crystal & case & theory & remark & result \\
\hline
neopentane adsorbed on hydroxylated α-Al2O3(0001), with 15.3 bridging OH per nm² & coverage 0.73 × 10¹⁴ cm⁻², molecular state & r2SCAN+rVV10 & - & closest-contact distance between adsorbate H and surface H atoms not bonded to each other 1.99 Å \\
SiH3Me adsorbed on α-cristobalite SiO2(101) with 4.9 single silanols per nm² & coverage 0.61 per nm², intact & r2SCAN+rVV10 & - & closest-contact distance between adsorbate H and surface H atoms not bonded to each other 1.80 Å; largest change in Si–H bond distance upon adsorption 0.010 Å; largest change in Si–C bond distance upon adsorption -0.005 Å; largest change in C–H bond distance upon adsorption 0.001 Å \\
HCOOH adsorbed on H-terminated Si(110), with one H on each top Si atom & coverage 0.80 × 10¹⁴ cm⁻², molecular state & r2SCAN+rVV10 & at best metastable, as a reacted form is lower in r2SCAN+rVV10 & closest-contact distance between adsorbate H and surface H atoms not bonded to each other 1.91 Å; largest change in O–H bond distance upon adsorption 0.005 Å; largest change in C–O bond distance upon adsorption -0.004 Å; largest change in C–H bond distance upon adsorption 0.001 Å \\
Hf(NEtMe)4 adsorbed on β-Si3N4(0001) with 6.0 F and 6.0 NH per nm² & coverage 0.67 × 10¹⁴ cm⁻², molecular state & r2SCAN+rVV10 & - & closest-contact distance between adsorbate H and surface H atoms not bonded to each other 1.98 Å \\